DFT results

DFT (r2SCAN) gives a (11-1)-oriented surface of ordered Zr0.5Ti0.5O2 (P2/c, no. 13) (2 O termination above O, from the bulk band edges) an ionization energy of 7.68 eV.
r2SCAN+U gives a (110)-oriented surface of trirutile NiSb2O6 (3 O termination above Ni2Sb4O6, from the bulk band edges) an ionization energy of 8.38 eV.
hybrid DFT (HSE06) predicts that a (01-12)-oriented surface of Ca10Al6Ge9 (R-3m, no. 166) (Al termination above Ge, from the bulk band edges) has an ionization energy of 3.48 eV.
hybrid DFT (HSE06) predicts that the (110) surface of In2S3 (I41/amd) (ending in half a plane of In over In3S6, from the bulk band edges) has an ionization energy of 6.84 eV.